First-principles data

When the (110) surface of K3Sb2 (C2/c) (6.4 Å film) is calculated with vdW-DF-cx, the ionization potential is 1.10 eV. We ran r2SCAN+D3(BJ) on a sheet of monoclinic ordered W0.75Mo0.25S1.75Se0.25 (Pm) (2 monolayers) (remark: doubtful) and found that its ionization potential is 5.21 eV. We ran PBEsol on a (110)-oriented surface of orthorhombic As2In3Sb (Cmc2_1) (d_slab = 8.6 Å) and found that its ionization potential is 4.95 eV. We ran HSE06 on a (110)-oriented surface of orthorhombic AlRbS2 (Ama2) (d_slab = 7.8 Å) and found that its ionization potential is 5.98 eV. We ran LDA on the (100) surface of K2CdSnS4 (I-4) (18.1 Å film) and found that its ionization potential is 5.91 eV. When a sheet of rhombohedral H2ILa (R-3m) (1-layer-thick film) is calculated with HSEsol, the ionization potential is 6.45 eV. When a (001)-oriented surface of β-BiFeO3 (d_slab = 5.4 Å) is calculated with r2SCAN (remark: not the ground state), the ionization potential is 4.46 eV. When a (11-20)-oriented surface of hexagonal RbS4TlY2 (P-6m2) (d_slab = 10.0 Å) is calculated with HISS, the ionization potential is 4.86 eV.